* trigonal B3 In1 N4 in P3m1, (11-20) surface, 6.9 Å thin film: WC electron affinity 4.45 eV